| crystal | symmetry | system | theory | density of states within about 0.4 eV of the Fermi level [states/eV per atom] |
|---|---|---|---|---|
| LaRuGe | P4/nmm | neutral H interstitial, 24-atom cell | r²SCAN | 0.622 |
| ScNiGa4 | P21/m | - | r²SCAN | 0.275 |
| Zr₂MnZn | #123 | neutral Mn-on-Zn antisite defect, 32-atom cell | r²SCAN | 0.873 |
| Mg3Y3IrCuZn | P3 | - | HSE06 | 0.668 |